{"compound": "AlGaP2", "space_group": "P4/mmm, #123", "system": "P_i^0 center, vs. pure elements, 32 atoms/cell", "method": "SCAN", "remark": "doubtful: it includes the strain energy of another functional's geometry", "formation energy [eV]": 1.63}
{"compound": "BiScSeTe2", "system": "V_Bi^0 center in a sheet, vs. pure elements, 20 atoms/cell", "method": "PET-OMAD-S (machine-learned potential)", "formation energy [eV]": 1.44}
{"compound": "LiMg6GaO8", "space_group": "P4/mmm, #123", "system": "V_O^0 center (next to 6 Mg), vs. pure elements, 32 atoms/cell", "method": "SevenNet-l3i5+D3(BJ) (machine-learned potential)", "formation energy [eV]": 7.37}
{"compound": "hafnium diselenide", "space_group": "P-3m1, #164", "system": "V_Se^0 center, in-plane strain: -1.5% biaxial, plane: (0001), cell size: 27 atoms, μ_Hf at the Hf-rich limit", "method": "optB88-vdW", "remark": "doubtful: it includes the strain energy of another functional's geometry", "formation energy [eV]": 1.47}
{"compound": "ScAl2N3", "space_group": "P6_3mc, #186", "system": "V_N^0 center (next to 1 Al and 3 Sc), vs. pure elements, 48 atoms/cell", "method": "MACE-MPA-0 (machine-learned potential)", "formation energy [eV]": 4.37}
{"compound": "CdHgS2", "space_group": "P3m1, #156", "system": "V_S^0 center (site 5 of 6), vs. pure elements, 36 atoms/cell", "method": "MACE-MPA-0+D3(BJ) (machine-learned potential)", "formation energy [eV]": 2.21}
{"compound": "HfNbCN", "space_group": "P-6m2, #187", "system": "V_N^0 center, vs. pure elements, 32 atoms/cell", "method": "PET-OMat-S (machine-learned potential)", "formation energy [eV]": 2.45}
{"compound": "Cd2Zn2S3Se", "space_group": "Pm", "system": "neutral S vacancy (site 1 of 3), 32-atom cell, from the pure elements", "method": "DFT-LDA", "remark": "doubtful: it includes the strain energy of another functional's geometry", "formation energy [eV]": 2.86}
{"compound": "WPt6Al6", "space_group": "Cm, #8", "system": "V_Al^0 center (site 4 of 4), vs. pure elements, 26 atoms/cell", "method": "DFT (PBE)", "remark": "doubtful: it includes the strain energy of another functional's geometry", "formation energy [eV]": 2.17}
{"compound": "TiMoS4", "space_group": "P-6m2, #187", "system": "S_i^0 center, vs. pure elements, 24 atoms/cell", "method": "DFT-LDA", "remark": "doubtful: it includes the strain energy of another functional's geometry", "formation energy [eV]": 0.98}
{"compound": "WMoRu6", "space_group": "P-6m2, #187", "system": "V_Ru^0 center (site 1 of 2), vs. pure elements, 24 atoms/cell", "method": "MACE-MPA-0 (machine-learned potential)", "formation energy [eV]": 2.79}
{"compound": "TiPdGe", "space_group": "P31m, #157", "system": "V_Ge^0 center (next to 6 Pd and 3 Ti), vs. pure elements, 27 atoms/cell", "method": "DFT (r2SCAN)", "formation energy [eV]": 1.41}
{"compound": "PbSnSSe", "space_group": "R3m, #160", "system": "Sn_S^0 center, vs. pure elements, 28 atoms/cell", "method": "PET-MAD-S 1.6 (machine-learned potential)", "formation energy [eV]": 2.30}
{"compound": "B2 ZnAu", "space_group": "Pm-3m", "system": "neutral Zn vacancy, 32-atom cell, Au-rich", "method": "SevenNet-0 (machine-learned potential)", "formation energy [eV]": -0.09}
{"compound": "TiNi5", "space_group": "F-43m, #216", "system": "V_Ni^0 center (6-fold site), Ni-rich case, periodic cell with 24 atoms", "method": "WC", "remark": "doubtful: it includes the strain energy of another functional's geometry", "formation energy [eV]": 1.24}
{"compound": "In5AlAs6", "space_group": "Cm", "system": "neutral Al interstitial, 36-atom cell, from the pure elements", "method": "optB88-vdW", "remark": "doubtful: it includes the strain energy of another functional's geometry", "formation energy [eV]": 2.77}
{"compound": "GeC", "system": "neutral C-on-Ge antisite in a sheet, 32-atom cell, Ge-rich", "method": "DFT (r2SCAN)", "formation energy [eV]": -0.59}
{"compound": "Ga5AlAs6", "space_group": "R3, #146", "system": "V_As^0 center (site 4 of 4), vs. pure elements, 24 atoms/cell", "method": "DFT (PBEsol)", "remark": "doubtful", "formation energy [eV]": 3.19}
{"compound": "hexagonal antiperovskite LiBa3N", "system": "V_N^0 center, vs. pure elements, 30 atoms/cell", "method": "DFT (r2SCAN)", "remark": "doubtful: two programs disagree under PBEsol", "formation energy [eV]": 2.37}
{"compound": "cadmium indate", "space_group": "Imma, #74", "system": "V_In^0 center (6-fold site), vs. pure elements, 28 atoms/cell", "method": "DFT (PBEsol)", "formation energy [eV]": 8.27}
{"compound": "YFe4Al8", "space_group": "I4/mmm, #139", "system": "V_Al^0 center (14-fold site), vs. pure elements, 26 atoms/cell", "method": "DFT (PBE)", "remark": "doubtful: it includes the strain energy of another functional's geometry", "formation energy [eV]": 2.33}
{"compound": "YB6", "space_group": "Pm-3m", "system": "neutral C interstitial, 28-atom cell, Y-rich", "method": "DFT (PBE)", "formation energy [eV]": 3.23}
{"compound": "O3-type NaCrS2", "space_group": "R-3m", "system": "neutral Na vacancy, 28-atom cell, from the pure elements", "method": "DFT (r2SCAN)", "formation energy [eV]": 2.90}
{"compound": "AlPb2TaO6", "space_group": "Pmm2, #25", "system": "V_O^0 center (site 4 of 5), vs. pure elements, 40 atoms/cell", "method": "DFT-LDA", "remark": "doubtful: it includes the strain energy of another functional's geometry", "formation energy [eV]": 6.24}